First-principles data

LaBi3O8 (space group Cm, #8) (+4.5% (100) biaxial strain, out-of-plane dimension fixed) was studied in DFT-r2SCAN, where its mean biaxial stress (tension positive) equals 7.675 GPa.